Simulation summary

crystal, symmetry, functional, result
cubic K2MoO4 (potassium orthomolybdate), Fd-3m, r2SCAN+U+rVV10, shear modulus 24 GPa; Young's modulus 61 GPa
Ni6CuGe, Fm-3m, r²SCAN, shear modulus 86 GPa; Young's modulus 228 GPa
monoclinic Ba8Ta14WTcO48, C2, r²SCAN, shear modulus 38 GPa
orthorhombic Sc4Zr2Ti3Al19, Pmmm, r²SCAN, shear modulus 77 GPa; Young's modulus 185 GPa
tetragonal RbAl7O2N6, I-4m2, r2SCAN+rVV10, shear modulus 87 GPa; Young's modulus 221 GPa
trigonal Na3LaAs2, P-3m1, r²SCAN, shear modulus 29 GPa; Young's modulus 70 GPa
hexagonal Sc2SbSe, P6_3/mmc, r²SCAN, shear modulus 49 GPa; Young's modulus 122 GPa
Ir13O26(O2), P2/m, r²SCAN, shear modulus 82 GPa; Young's modulus 221 GPa
tetragonal Ga4SbAsP2, I-4, r2SCAN+rVV10, shear modulus 48 GPa; Young's modulus 120 GPa
HgAl2SiO6, P21/c, r²SCAN, shear modulus 65 GPa; Young's modulus 169 GPa
SmCoGe2, Cmcm, r²SCAN, shear modulus 52 GPa; Young's modulus 136 GPa
cubic AcAlO3, Pm-3m, r²SCAN, shear modulus 135 GPa; Young's modulus 331 GPa
1T-titanium disulphide, -, r2SCAN+rVV10, shear modulus 31 GPa; Young's modulus 74 GPa
cubic Sc3Ni6Si2, Im-3m, GGA-PBEsol, shear modulus 86 GPa; Young's modulus 215 GPa
TiVO4, C2/m, r2SCAN+U+rVV10, shear modulus 62 GPa; Young's modulus 168 GPa
monoclinic Mn2AlSi2, C2/m, r²SCAN, shear modulus 59 GPa; Young's modulus 149 GPa
Sc2Pd6B, R-3m, r²SCAN, shear modulus 32 GPa; Young's modulus 89 GPa
MoReB4, P-6m2, r²SCAN, shear modulus 259 GPa; Young's modulus 614 GPa
cubic Zr5Zn4, Im-3m, r²SCAN, shear modulus 38 GPa; Young's modulus 101 GPa
orthorhombic KLiC2, Pmmn, r²SCAN, shear modulus 16 GPa; Young's modulus 40 GPa
tetragonal FePt2Hg, P4/mmm, r²SCAN, shear modulus 42 GPa; Young's modulus 115 GPa
rhombohedral Sr3BiCuTi3O12, R3c, r²SCAN, shear modulus 81 GPa; Young's modulus 204 GPa
Zr2GeO6, P321, r²SCAN, shear modulus 82 GPa; Young's modulus 216 GPa
tetragonal ScHfVSiO8, I-4m2, r²SCAN, shear modulus 82 GPa; Young's modulus 216 GPa